1. Sn4CGe3 (P3m1), +3.6% shear strain between [0001] and [1-100]: HSE06 theoretical band gap Eg 0.00 eV
2. PtLaSbO₆ (P-31c): LC-ωPBE theoretical band gap Eg 9.96 eV
3. AgCuNi₁₂Pd₂ (Cmmm): PBEsol theoretical band gap Eg 0.00 eV
4. CdSr₃O₄ (Pm-3m): HSE06 theoretical band gap Eg 1.83 eV
5. TaNi7 (C2/m): WC theoretical band gap Eg 0.00 eV
6. CrNa₃H₆ (C2/m): B3LYP theoretical band gap Eg 4.72 eV
7. tetragonal perovskite SnSrO₃, at 6 GPa: LDA theoretical band gap Eg 2.48 eV [experiment: SnSrO3 (perovskite, Pnma) at ambient pressure: optical gap 4.06 eV]
8. ReWMoTaSe₈ (Pmm2): r²SCAN+D3(BJ) theoretical band gap Eg 0.00 eV
9. AsSe (Cmc2₁), at 4.5 GPa: MN12-SX theoretical band gap Eg 0.00 eV [experiment: AsSe (amorphous) at ambient pressure: optical gap 1.55 eV (298 K, glass; edge at 15% transmission, 0.178 cm thick (absorption about 8 cm-1), optical transmission)]
10. WFe3 (P4/mmm): PBEsol+DMFT theoretical band gap Eg 0.00 eV
11. Pt₃NiSr₂Si₄ (P-4m2): WC theoretical band gap Eg 0.00 eV
12. MoWN₂ (P-6m2), on the lattice of NbMoN2: r²SCAN+D3(BJ) theoretical band gap Eg 0.00 eV
13. In₅Ru₄Fe (P4/mmm), on the lattice of FeCo4In5: PBEsol+DMFT theoretical band gap Eg 0.00 eV
14. InGaAs2 (R-3m), +0.75% biaxial strain in the (11-20) plane: r²SCAN-L theoretical band gap Eg 0.00 eV [experiment: Ga0.5In0.5As (alloy): band gap 0.8 eV (polycrystal, 100 K, direct, n = 5e16 to 2.5e18 cm-3, photoconductivity)]
15. GaAlIn₂S₄ (C2), C2 order with 100% unlike pairs: PBEsol theoretical band gap Eg 0.30 eV
16. Ge4SeTe3 (Pm), -1.6% uniaxial strain along [100]: r²SCAN theoretical band gap Eg 0.41 eV
17. HRhS2 (Pmn21), -1.6% biaxial strain in the (010) plane: LDA theoretical band gap Eg 0.36 eV
18. Ag₇LaO₁₂ (Im-3): HSE06 theoretical band gap Eg 0.00 eV
19. Ge₃SSe₂Te₃ (P3m1): HSEsol theoretical band gap Eg 0.00 eV
20. SnCrO₂ (P6₃/mmc), spins up-down-up-down: AM05 theoretical band gap Eg 0.00 eV
21. NiAlCl6 (C2/m), +4.5% biaxial strain in the (100) plane, other dimensions held: optPBE-vdW theoretical band gap Eg 0.00 eV
22. SrZrO3 (Cmcm): GLLB-SC theoretical band gap Eg 6.64 eV
23. Al₂GaIn₃Sb₆ (C222): SCAN0 theoretical band gap Eg 1.35 eV
24. Al₂ZnO₄ (Cmcm): HSE06 theoretical band gap Eg 5.43 eV